Simulation summary

formula	space group	theory	result
Ba3ScB9O18	P63/m	DFT (r2SCAN)	effective hole mass parallel to the ab plane 3.9 m₀
cubic cesium lead bromide	Pm-3m	r2SCAN shifted to the HSE06 gap + spin-orbit coupling	direct absorption coefficient at 589 nm 6.1 per μm; ideal PCE at 0.5 μm absorber thickness (direct transitions only) 23.7 %
K3Na3SnI8	R-3m	r2SCAN+rVV10	VBM-referenced center of mass of the occupied I 5p partial DOS -1.67 eV
Ca3ScNi8	R3m	DFT (r2SCAN)	elastic stiffness constant C11 177 GPa; elastic stiffness constant C12 82.1 GPa; elastic stiffness constant C13 77.0 GPa; elastic stiffness constant C33 183 GPa; elastic stiffness constant C44 40.0 GPa; elastic stiffness constant C14 -8.6 GPa
CuFeCr4Se4S4	F-43m	DFT (r2SCAN)	bulk/shear modulus ratio 2.11; v_l 5.28 km/s; transverse elastic wave velocity v_t 2.85 km/s; average speed of sound 3.18 km/s; Θ_D 355 K; κ_min 0.86 W/m·K
RbPtPaSe3	Cmcm	r2SCAN+rVV10	energy above hull (E_hull) 10 meV per atom; E_coh 5.00 eV atom⁻¹; D_calc 7.79 g/cm3; formation enthalpy with spin-orbit coupling -1.344 eV atom⁻¹
Hf3Pd12Al	P4/mmm	DFT (r2SCAN)	ε_2 at 0.5 eV excluding the intraband (Drude) term 21; ε_2 at 0.75 eV excluding the intraband (Drude) term 17; ε_2 at 1 eV excluding the intraband (Drude) term 12; ε_2 at 1.25 eV excluding the intraband (Drude) term 13; ε_2 at 1.5 eV excluding the intraband (Drude) term 21; ε_2 at 2 eV excluding the intraband (Drude) term 32
Ni3Se8	R-3	DFT (r2SCAN)	Se–Se nearest-neighbor distance 2.36 Å; minimum nickel–selenium bond distance d_min 2.48 Å